{"compound": "dangling-bond center P2O≡In• near the interface between HfO2 and an In-terminated InP(001) substrate", "system": "0.9 Å into the InP from interface 2, the lower cation-terminated (001) face of InP against HfO2, total charge +1, reaction: In-H + H in a bond of the channel → bare In + H2", "method": "HISS", "remark": "one path at one site in one model; the bonds that change differ from those named; the reactants have a lower arrangement; not checked against measurements", "initial state energy (E_IS) with respect to the isolated neutral DB, gaseous H2 and a hole at the InP valence band edge [eV]": -1.03}